| Formula | Space group | System | Method | Calculated energy gap Eg of the framework with all Na atoms removed [eV] |
|---|---|---|---|---|
| hexagonal Na3LaMn3O3(AsO4)3 | P63/m | - | r²SCAN+U | 0.88 |
| monoclinic Na2MnGeO4 | Pc | element: Na | r²SCAN+U | 0.84 |
| NaV2O4 | Ama2 | element: Na | r²SCAN+U | 0.78 |